Formula	Method	Remark	Hole barrier [eV]
Fm-3m Cu(110) on Fd-3m Bi2Sn2O7(110)	r²SCAN+rVV10 with HSE06 band edges	this method failed a lab check: a barrier's change between two metals on one substrate	2.94